Computed values

r²SCAN+rVV10 predicts that one chromium atom on free-standing monolayer 1H-WSe2 with oxygen in place of one selenium of the upper face (binding site reached from above the sheet) has a Bader charge of Cr of 0.57 e, a Hirshfeld moment of Cr of 4.92 μB, a net spin moment of 6 μB, a shortest Cr-O distance of 2.14 Å, a shortest Cr-Se distance of 2.72 Å and a shortest Cr-W distance of 3.09 Å.